DFT results

hexagonal ordered RbGaSi₀.₅Ge₀.₅ [#187]; MACE-MPA-0 (machine-learned potential); bulk modulus 32 GPa
tetragonal NiAgAl₄ [#123]; MACE-MPA-0 (machine-learned potential); bulk modulus 94 GPa
tetragonal HfRuIrSi₂ [#119]; DFT-PBEsol; bulk modulus 221 GPa
ScGaAlN3 [P3m1]; DFT-PBEsol; bulk modulus 231 GPa
tetragonal AgCuAl₂S₄ [#121]; PET-OMAD-S (machine-learned potential); bulk modulus 80 GPa
orthorhombic ordered SnS₀.₂₅Se₀.₅Te₀.₂₅ [#65]; DFT-PBEsol; bulk modulus 54 GPa
Sc4GaN5 [I4/m]; PET-OMat-S (machine-learned potential); bulk modulus 191 GPa
trigonal MgCd₄ZnTe₆ [#156]; PET-MAD-S 1.6 (machine-learned potential); bulk modulus 38 GPa